Compound; Case; Functional; Remark; Change in zero-point energy from the adsorbed initial state to the transition state [eV]; ZPE(TS) − ZPE(separated reactants) [eV]
OH-terminated α-cristobalite SiO2(101) with 4.9 OH nm⁻² as single silanols; "reaction O-SnI3* + H2O → O-SnI2(OH)* + HI (co-reactant's ligand exchange; following O-H* + SnI4 → O-SnI3* + HI; the grafted Sn is bonded to one O of the surface), in-plane supercell area of 1.63 nm²"; r²SCAN+rVV10; the saddle may be that of another motion; -0.08; 0.05